DD-PBE0 + transition-state theory with r²SCAN prefactors gives O-vacancy defect in low-density a-InGaZnO<sub>4</sub> (5.24 g cm⁻³) (sample #4, 168 atoms) (remark: a learned potential made the glass; not checked against measurements) a log D (base 10, D in cm²/s) for the +2 charge state at 100 °C of -26.7, a log D (base 10, D in cm²/s) for the +2 charge state at 200 °C of -21.6, a log D (base 10, D in cm²/s) for the +2 charge state at 300 °C of -18.3 and a log D (base 10, D in cm²/s) for the +2 charge state at 400 °C of -15.9.